uncovered (111) face of copper, C atom (in C5H4; bonded to H and 2 C, and to Cu of the surface; one of 4 alike) of the adsorbed product of the step C5H5* → C5H4* + H* (earlier: Cp is adsorbed alone), coverage 1.14 per nm²; PBEsol ΔSCF on r2SCAN+rVV10 geometries (remark: not checked against measurements; the product may have lower forms); core-level C 1s binding-energy shift (relative to C bonded to H and 2 C in gaseous CpH, C-C 1.35 to 1.46 Å, after adding the adsorbate-free surface's work function): -1.77 eV
Ir(111) with one fcc-bound O atom per four top-layer Ir atoms (2×2 periodicity), C atom (in C3CoNO4; bonded to O and Co) of reacted Co(CO)3(NO) (split into C2CoNO3 (on Ir) and CO (on Ir and O)), coverage 0.98 per nm²; PBEsol ΔSCF on r2SCAN+rVV10 geometries (remark: not checked against measurements; other products may be lower); C 1s BE shift (adsorbate-free surface WF added, ref. C bound to O and Co in Co(CO)3(NO) gas): -2.03 eV